DFT results

- gaseous TeOBr2, name: dibromooxotellurium: binary-encounter-Bethe (BEB) theory on Hartree-Fock orbitals with an ωB97M-V threshold (remark: not checked against measurements) total electron-impact ionization cross section Q_ion(100 eV) 12.1 Å², total electron-impact ionization cross section Q_ion(200 eV) 9.40 Å², total electron-impact ionization cross section Q_ion(500 eV) 5.39 Å², total electron-impact ionization cross section Q_ion(1000 eV) 3.24 Å²
- LiPt (P-6m2): RPBE + Boltzmann transport (remark: the same calculation in r2SCAN missed its lab check) a-axis electron mean free path at 295 K, ρλ/ρph 20.5 nm, electron mean free path in the c direction at 295 K, as the ρλ product over the electron-phonon resistivity 28.0 nm, current-weighted electron mean free path along the a axis at 295 K 21.8 nm, current-weighted electron mean free path along the c axis at 295 K 28.9 nm
- dissociation of adsorbed SiCl2I2 into adsorbed SiCl2I and an adsorbed I atom on Ni-terminated δ-Ni2Si(100) (axes b < a < c): rev-vdW-DF2 (remark: not checked against measurements; a bond is so stretched that an adsorbate may be little more than its pieces) ΔE of reaction with adsorbates at infinite separation -1.97 eV
- cleavage of fluorine from surface-bound TaF3, with TaF2 and F both staying adsorbed, on Al3Ta(110) terminated by aluminum: r²SCAN+rVV10//rev-vdW-DF2 (remark: this method puts whole depositions too far uphill) ΔE of reaction with adsorbates at infinite separation 0.36 eV
- fluorite calcium fluoride, V_Ca, minimum-energy configuration at every charge state: HSEsol (remark: not checked against measurements) relaxation volume for q = -1, EF at the VBM 10.2 Å^3, relaxation volume (charge state -1, electron reservoir at the CBM) -0.9 Å^3
- 4H-SiC(0001), with one H on each top Si atom, after adsorbing 1.0 O per nm², periodic surface cell, 0.98 nm² in area: r²SCAN+rVV10 (remark: from a provisional projection; on the hexagonally stacked one of this polytype's two terraces) mean O-Si ICOHP (added O bonded to 1 H and 1 Si) -8.87 eV, mean O-Si bond order ICOBI (added O bonded to 1 H and 1 Si) 0.79, mean O-H ICOHP (added O bonded to 1 H and 1 Si) -9.24 eV, mean O-H bond order ICOBI (added O bonded to 1 H and 1 Si) 0.80
- wurtzite gallium nitride, Na_Ga, net magnetization 2 μB (q = 0), 1 μB (q = -1): r²SCAN (remark: from an extrapolated curve; such barriers missed their lab check, and real ones can be far lower) classical barrier to hole trapping by the defect in charge state -1, from configuration-coordinate curves 0.06 eV
- A-lanthana, F_O-V_La associate, minimum-energy configuration at every charge state: HSE06 (remark: an unsure charge correction; not checked against measurements) pressure coefficient of the energy separation from the VBM up to the (-2/-3) level 12 meV/GPa, pressure coefficient of the depth of the (-2/-3) charge transition level below the conduction band edge -7 meV/GPa